First-principles data

Zr₂TiSi₃O₁₂ (#3) by LDA -> calculated E_gap 4.18 eV
1T-lithium titanium disulfide by PBE -> electronic density of states near the Fermi level (within about 0.2 eV) 0.495 states/eV per atom, mean magnitude of the group velocity on the Fermi surface 3.815 10⁵ m/s
NaCrSe₂ (#166), substitutional magnesium on the chromium site, 14.3% Mg doping by r2SCAN (remark: doubtful: the moment doesn't fit the electron count, so bands are partly filled on this k-mesh) -> M_tot per cell 17.22 Bohr magnetons, largest atomic spin magnetic moment 2.952 Bohr magnetons
HfTaSi (#69), substitutional niobium on the tantalum site, 25% Nb doping by PBE -> electronic density of states near the Fermi level (within about 0.4 eV) 0.538 states/eV per atom
alpha-germanium monosulfide, ultrathin sheet, 1L nanosheet by LDA (remark: doubtful) -> hole effective mass mh* harmonically averaged over directions 0.769 m_e
Ge₂BiSbTe₅(010) surface (#8), 12.3 Å thick film by PBE -> γ_surf 0.11 J/m2
ferroelectric LiTaO3 (R3c), neutral Li vacancy, 40-atom cell by optB88-vdW -> M_tot per cell 0.999 Bohr magnetons, largest atomic spin magnetic moment 0.105 Bohr magnetons
NiAuSn8 (C222), (010) surface, 5.7 Å film by PBEsol (remark: doubtful: it includes the strain energy of another functional's geometry) -> γ_surf 0.50 J/m2